First-principles data

| compound | symmetry | case | theory | remark | work function [eV] |
|---|---|---|---|---|---|
| Au4Al | I4/m | (110) surface, 10.2 Å film | r2SCAN | - | 5.1 |
| ScFe4Si2 | P42/mnm | (001) surface, 9.3 Å film | HISS | doubtful | 4.5 |
| AuInSb | P3m1 | (11-20) surface plane, film thickness 12.2 Å | r²SCAN+SOC | - | 4.5 |
| Al₃Co₂Zn | P4/mmm | (101) surface plane, film thickness 10.9 Å | r2SCAN | - | 4.2 |
| Ba₃Mg₂ | P4/mmm | (110) surface plane, film thickness 9.1 Å | r2SCAN | - | 2.5 |
| GeLaRu | P4/nmm | (100) surface plane, film thickness 4.3 Å | HSE06 | - | 3.4 |
| Nb2VAu | P4/mmm | (110) surface, 6.8 Å film | HISS | - | 4.4 |
| C₃Mo₂Ta₂ | C2/m | (010) surface plane, film thickness 6.2 Å | HSE06 | - | 3.9 |
| CoSc₅ | C2/m | (100) surface plane, film thickness 20.3 Å | HSE06 | - | 3.2 |
| RhCoP | P4/nmm | (100) surface, 8.8 Å film | r2SCAN | - | 4.9 |
| Ag₄Zn₅ | I4/mmm | (100) surface plane, film thickness 4.1 Å | PBEsol | - | 4.1 |
| Ni₃Rh | - | slab model of the (100) surface, ~8 Å thick ({0001} of the parent hexagonal lattice), outermost Ni replaced by Fe | r2SCAN | - | 5.2 |
| AlPt₂Ti | - | slab model of the (110) surface, about 8 Å thick, with indium in place of the outermost aluminum | r2SCAN | doubtful | 4.4 |
| CaMgPd | - | slab model of the (100) surface, about 14 Å thick, with cadmium in place of the outermost magnesium | PBEsol | - | 4.0 |
| AlLa₃Mg | - | slab model of the (001) surface, approximately 11 Å in thickness, {110}-oriented with respect to the parent tetragonal axes | WC | - | 2.7 |
| AgTi₄Zn | P4/mmm | (110) surface plane, film thickness 8.3 Å | PBEsol | - | 4.2 |